Calculated properties

| crystal | space group | theory | bulk elastic modulus [GPa] |
|---|---|---|---|
| InGa3PSb3 | P1 | PET-OMAD-S (machine-learned potential) | 51 |
| Ra$_4$TeSH$_4$ | Cmmm, #65 | vdW-DF2 | 29 |
| ZrIrCuAl | F-43m | PET-OMat-S (machine-learned potential) | 159 |
| Ca$_3$NiIn$_3$Ge$_2$ | P$\bar{6}$2m, #189 | PET-OMat-S (machine-learned potential) | 50 |